Simulation summary

r²SCAN ΔSCF on HSE06 geometries run on amorphous Al₂O₃ capped with amorphous ZrO₂, O atom (bonded to 3 Zr at 1.98 to 2.24 Å; 0.8 Å from the defect's centre; 1.5 Å into the amorphous ZrO2 from the interface) at an O vacancy (charge +2; 1.9 Å into the amorphous ZrO2 from the interface) in a stack (remark: atoms' shifts narrowly missed their lab check; one small model of the interface; includes a wider rearrangement of the stack; atoms move off their sites; the defect has rebonded away from its first site) finished: core-level O 1s binding-energy shift (relative to the mean line inside the amorphous ZrO2 without the defect) = 0.75 eV
DFT-r2SCAN run on zinc-blende gallium(III) phosphide, substitutional Re on the Ga site (ReGa), net magnetization 0 μB (q = 0), 1 μB (q = -1) (remark: such energies were too low in their lab check) finished: vertical emission energy if radiative (electron capture at charge 0) = 0.18 eV, vertical photoionization energy (electron release from charge -1) = 0.48 eV, vertical emission energy if radiative (hole capture at charge -1) = 1.37 eV, vertical photoionization energy (hole release from charge 0) = 1.67 eV
rev-vdW-DF2 run on HCO(ads) on Ru(101̄5) at a preadsorbed dmpd coverage of 1.2 nm⁻², 1.69 nm² cell, dmpd: 2,4-dimethylpentadienyl (remark: this method missed its lab check on clean surfaces; the clean surface's cell may differ in width) finished: change in adsorption energy from the clean surface (positive if weaker) = -0.03 eV
DFT-r2SCAN run on zinc-blende aluminum arsenide [F4̄3m, cubic], substitutional O on the As site next to substitutional Si on the Al site (OAs–SiAl), charge 0, C3v symmetry, local vibrational mode: the 5th highest of 8, shared by the defect's O and Si, in a phonon gap (remark: its lab check passed, but had no case like this) finished: isotope shift of the harmonic wavenumber (¹⁸O in place of ¹⁶O at the defect's O) = -5.5 cm-1, isotope shift of the harmonic wavenumber (³⁰Si in place of ²⁸Si at the defect's Si) = -3.0 cm-1
optB86b-vdW on r²SCAN geometries run on hexagonal niobium mononitride (NbN) [P6̄m2, hexagonal], vacancy-mediated migration of Os, substituting for N, as a complex with a vacant N site (remark: not checked against measurements; activation energies built on it missed their lab check) finished: migration barrier (within the (001) plane) = 3.20 eV, upper bound on the migration barrier (in all three dimensions) = 4.35 eV, top of the highest hop in which the guest moves (above the lowest guest-vacancy pair) = 2.17 eV
a mean-field microkinetic model on rev-vdW-DF2 (worse than guessing on published processes) run on thermal MoSi₂ ALD on Si-terminated hexagonal MoSi₂(101̄1) using a MoOCl₄/SiH₂I₂ pulse sequence, doses: 10 Pa for 2 s then 100 Pa for 10 s, with 5 s purges (remark: this model missed its lab check; some by-products' volatility is assumed; saturation is unsure, as dense layers rebuild the surface; no growth of MoSi2, with solid MoCl2 favoured; that may be false, as this functional puts deposition too far uphill) finished: net Mo growth per cycle (100 °C) = 0.00 atoms/nm², net Si growth per cycle (100 °C) = 0.00 atoms/nm², net Mo growth per cycle (200 °C) = 0.00 atoms/nm², net Si growth per cycle (200 °C) = -0.0085 atoms/nm²
HSE06-D3//r²SCAN+rVV10 run on AsH₃ adsorbed on aminated monoclinic HfO₂ (001) with surface densities of 3.8 bridging NH₂ and 3.8 bridging OH per nm², not dissociated, surface concentration 0.95E14 cm-2 (remark: not checked against measurements; the surface is metastable, as it has a lower form) finished: adsorption energy (negative if bound) = -0.56 eV
r²SCAN with HSE06 band edges run on trigonal yttrium oxyfluoride, substitutional Nb on the Y site (NbY) (remark: the carriers may be the host's own; a charge may not be stable; a further charge may be stable) finished: lowest stable charge = -3 e